First-principles data

| crystal | space group | method | bulk modulus [GPa] |
|---|---|---|---|
| intermetallic Hf2ZrGa3 | Cmmm, no. 65 | HSE06 | 116 |